* MnFe5Al6 (space group Cmmm): DFT (r2SCAN) mean formation energy of a set of vacancies 1.66 eV